Calculated properties

At the r2SCAN+rVV10//rev-vdW-DF2 level, the surface reaction SiHI(a) → SiI(a) + H(a) on the Si termination of HfSi(210) (unit cell axes b < c < a) (remark: the same calculation in rev-vdW-DF2 missed its lab check) shows an activation barrier from the adsorbed reactant of 0.59 eV.
According to harmonic transition-state theory on rev-vdW-DF2, AlH(N(CH<sub>3</sub>)<sub>3</sub>)(a) → AlH(a) + N(CH<sub>3</sub>)<sub>3</sub>(a) on mixed Al/Ru-terminated RuAl (110) (remark: this method missed its lab check on barriers) has a log10 of the forward rate constant in s⁻¹ (200 °C) of 3.0, a log10 of the forward rate constant in s⁻¹ (300 °C) of 4.9, a log10 of the forward rate constant in s⁻¹ (400 °C) of 6.2 and a log10 of the backward rate constant in s⁻¹ (300 °C, per site at unit coverages) of 8.5.
At the ωB97M-V//r2SCAN+rVV10 with a CCSD(T) cluster correction level, the reaction BH3(g) + H* → BH2* + H2(g) (exchange with a surface group; the two bonds swap partners) at a surface Sn atom next to Ge on H-covered Ge(001)-2×1 (slab model with a 2.56 nm² lateral cell) (remark: not checked against measurements; no saddle was found) shows an activation barrier (from the adsorbed state) of 0.78 eV.
According to PBEsol, magnesium atom replacing aluminum at the Σ3 [1-10](112) symmetric tilt grain boundary in RhAl of CsCl type (solute concentration at the boundary of 1 atom/0.87 nm²) (remark: not checked against measurements) has a Rice-Wang change in the work of separation per solute atom (negative if embrittling) (solute at its most stable site on either fracture surface) of -0.30 eV.
At the r2SCAN level, a nearest-neighbor C<sub>O</sub>–H<sub>i</sub> pair in bixbyite In<sub>2</sub>O<sub>3</sub> (#206) (total spin moment of 0 μB in the +3 charge state and 1 μB in the +2 charge state, with a metastable structure in the +3 charge state) (remark: it has rearranged away from the named sites; one charge is never the lowest (negative U)) shows a mass-weighted displacement ΔQ between the charge states (+3/+2) of 3.68 amu^½ Å and a largest displacement of an atom between the charge states (+3/+2) of 0.32 Å.
According to r2SCAN, Br interstitial migration in Ni<sub>3</sub>Al (#221) (Br replacing Ni by kick-out, maximum-energy transition state for long-range migration in all three dimensions, coordination of Br: 5 Ni + 2 Al, host Ni shifted off lattice sites) (remark: run without spin, though r2SCAN would give the crystal moments) has a Bader charge of Br of -0.52 e and a Bader volume of Br of 15.0 Å³.
At the PBE0-D3(BJ)//ωB97X-D3(BJ) level, the gas-phase dipolar dissociation e⁻ + Cr(C<sub>2</sub>H<sub>4</sub>)(CO)<sub>4</sub> → Cr(CO)<sub>4</sub>⁻ + C<sub>2</sub>H<sub>4</sub>⁺ + e⁻ (remark: not checked against measurements) shows a thermochemical threshold energy at 0 K of 9.88 eV.
According to r2SCAN, H_i defect in amorphous In-Si oxide, cation ratio In:Si = 14:1 (q = +1, H attached to an O that binds In at 2.18 Å, 2.18 Å and 2.27 Å, with the second-nearest O 1.41 Å from H) (remark: a learned potential made the glass; this method's wavenumbers just missed their lab check) has a harmonic O-H stretch wavenumber of 2042 cm-1, a O-H bond length of 1.057 Å and a Bader charge of H of 0.64 e.
According to r2SCAN molecular dynamics, a struck Te lattice atom in Sb<sub>2</sub>Te<sub>3</sub> (tetradymite structure, recoiling atom with 3 Sb bonds, 140-atom supercell, 0 K, at the r2SCAN+rVV10 lattice, PKA moving along [0.09 0.91 -1 0.08], 16° from the nearest bond, trajectory line 0.8 Å from the Sb atom 2.9 Å ahead, single trajectory, PKA energy 17.2 eV) has a time of the highest potential energy of 129.5 fs, a distance of the struck atom from its site (at the highest potential energy) of 2.34 Å, a closest Sb-Sb approach in the cell of 3.18 Å, a closest Sb-Te approach in the cell of 2.00 Å and a closest Te-Te approach in the cell of 2.52 Å.
According to r2SCAN ΔSCF on r2SCAN+rVV10 geometries, a C atom (in C2H3O2; bonded to 3 H and C) of reacted acetic acid (split into C2H3O2 (on Al) and H (on O)) on clean α-Al<sub>2</sub>O<sub>3</sub>(1-102) (coverage 0.82 × 10¹⁴ cm⁻²) (remark: not checked against measurements; other products may be lower) has a core-level C 1s binding-energy shift (relative to C bonded to 3 H and C in gaseous AcOH) of -0.72 eV, an initial-state part of the C 1s shift (relative to C bonded to 3 H and C in gaseous AcOH) of 0.22 eV and a final-state (screening) part of the C 1s shift (relative to C bonded to 3 H and C in gaseous AcOH) of -0.94 eV.
According to PBE0-D3(BJ) on r2SCAN+rVV10 geometries, the reaction Si-O + H2 → Si-H + H-O of one molecule with one Si-O bond in amorphous phase of ZrSiO<sub>4</sub> (for cleavage of one typical Si–O bond of length 1.67 Å, Si center bound to 4 O, departing O bound to 1 Si and 2 Zr, angles at O of 126° and 129° to the bond) (remark: barely checked against measurements; a learned potential made the glass; probably about 0.2 eV too low, to judge by coupled cluster on molecules; the search is unsure in glasses with a metal) has a transition-state energy (relative to the free gas and the empty glass) of 2.42 eV.
At the HSE06 level, a vacant Si site near the boundary between SiO<sub>2</sub> and a Si(111) substrate (8.0 Å on the Si side of interface 1, site bonded to 4 Si atoms) (remark: one site in one model) shows a net spin moment (charge state +2) of 0.00 μB and a shortest distance across the vacancy, Si-Si (charge state +2) of 3.82 Å.
At the HSE06//r2SCAN+rVV10 level, the removal of one surface atom as GeF(g) on Ge(100)-(2×1) with mixed OH/H termination (one OH and one H on every dimer, all OH on a common side of the row) in which 3.1 OH/nm² have been swapped for F (periodic surface cell, 1.28 nm² in area) (remark: not checked against measurements; an upper bound) shows a removal energy (at the easiest site found, with any ligands taken from the surface) of 4.78 eV.
At the r2SCAN-D4//rev-vdW-DF2 level, solid Fe2(C4H8Se2)(CO)6 (C4H8Se2 has SMILES CC(C[Se-])C[Se-]) (crystalline molecular solid, Pnma symmetry, primitive-cell Z = 4) (remark: the same calculation in rev-vdW-DF2 missed its lab check on differences between like compounds) shows a static sublimation energy (no vibrations) of 101.7 kJ/mol, a sublimation enthalpy at 298 K of 97.1 kJ/mol and a D4 dispersion part of the static sublimation energy of 65.7 kJ/mol.
At the HSE06 level, a nearest-neighbor Al<sub>Ga</sub>–B<sub>Ga</sub> pair in hexagonal GaN (charge +1, spin 1/2, about Cs symmetry, nucleus: N with 1 Al at 1.89 Å and 2 Ga at 1.94 Å, with the most spin) shows a principal ¹⁴N hyperfine value (smallest in size) of -8.23 MHz, a principal ¹⁴N hyperfine value (middle in size) of -8.74 MHz, a principal ¹⁴N hyperfine value (largest in size) of 103 MHz and a core-polarization part of the isotropic ¹⁴N hyperfine coupling of -37.6 MHz.
According to rev-vdW-DF2, cyclo[C(CH<sub>3</sub>)(SiH<sub>2</sub>)CHCHCHCH] species on Si-terminated ZrSi<sub>2</sub>(021) (indexed in the c < a < b cell) (remark: this method missed its lab check) has a formation energy (against CH4(g), SiH4(g) and H2(g)) of 4.95 eV.
According to r2SCAN with semicore states, a Zn atom (bonded to 4 O at 1.92 to 2.02 Å) in amorphous In-Ga-Zn-O (In:Ga:Zn = 10:1:1) (quenched structure 6, no defects) (remark: such values missed their lab check; a learned potential made the glass) has a quadrupole coupling C_Q of ⁶⁷Zn of -18.4 MHz.
At the r2SCAN+rVV10//rev-vdW-DF2 level, H(ads) on Al<sub>3</sub>Sc(111) with mixed Al–Sc termination and 10.3 Sc(ads) per nm² already present (slab area 1.16 × 10⁻¹⁴ cm² per cell) (remark: the same calculation in rev-vdW-DF2 missed its lab check on clean surfaces; may include the slab's own magnetism; the program warned about an electronic state) shows a formation energy (against H2(g)) of -1.13 eV and a change in adsorption energy from the clean surface (positive if weaker) of -0.63 eV.
At the r2SCAN level, O_i defect in amorphous Ga-Zn oxide, cation ratio Ga:Zn = 1:2 (site stable as a peroxide at charge 0, O coordinated by Ga (1.94 Å) and Ga (1.94 Å), its partner O by Zn (2.05 Å) and Zn (2.06 Å)) (remark: a learned potential made the glass; not checked against measurements, and a related check on crystals missed; a single hole may be bound too weakly; one site in one model; the holes would rather be in the valence band) shows a transition level below conduction band (0/-1) of 1.61 eV and a transition level above valence band (0/-1) of -0.03 eV.
According to r2SCAN, interstitial gallium atom at a pure-edge Lomer dislocation in Si (#227) (Burgers vector 1/2⟨110⟩, line along ⟨110⟩, glide plane (001), core structure: 5/7 ring, one defect per 15.4 Å of line) (remark: the crystal between the cell's cores is strongly sheared) has a distance from Ga to its nearest atom (in the bulk, charge +1) of 2.48 Å and a Löwdin charge of Ga (in the bulk, charge +1) of -0.04 e.
At the ωB97X-D3(BJ) level, the reactant complex of the gas-phase protolysis Cu(P(CH3)3)(acac) + HCl → Cu(P(CH3)3)Cl + Hacac (singlet; Hacac: acetylacetone (enol), acac: acetylacetonate) shows an entropy at 298 K and 1 bar relative to the separated reactants of -152.4 J/(mol K) and a total Hirshfeld charge on the first reactant's atoms of 0.30 e.
At the PBEsol ΔSCF on r2SCAN+rVV10 geometries level, an O atom (in Cl2HHfO; bonded to H and Hf, and to Zr of the surface) of the adsorbed product of the step O-HfCl3* + H2O → O-HfCl2(OH)* + HCl (earlier: HfCl4 binds at O-H and loses Cl as HCl) on hydroxylated monoclinic ZrO2(001), with 7.5 bridging OH per nm² (coverage 0.93 per nm²) (remark: not checked against measurements; the product may have lower forms) shows a core-level O 1s binding-energy shift (relative to O bonded to 2 H in gaseous H2O) of -2.91 eV.
According to HSE06, Al on In's site with added F near the interface of amorphous HfO2 on amorphous In2O3 (0.3 Å into the amorphous In2O3 from interface 1) (remark: one site in one model; the passivant doesn't stay bonded at the defect; not checked against measurements) has a binding energy (positive if bound) relative to interstitial F 5.8 Å into the amorphous In2O3 (Fermi level at mid-gap of amorphous In2O3) of -0.32 eV and a binding energy (positive if bound) relative to interstitial F 5.8 Å into the amorphous In2O3 (Fermi level at the CBM of amorphous In2O3) of -0.32 eV.
At the r2SCAN level, interstitial Rh in amorphous TiSi<sub>2</sub>O<sub>6</sub> (charge state +2, E<sub>F</sub> at midgap, averaged over the lowest-energy site of each cell) (remark: not checked against measurements; a learned potential made the glass) shows a solution energy (against bulk Rh) of 2.29 eV and a solution energy (against a free Rh atom) of -3.11 eV.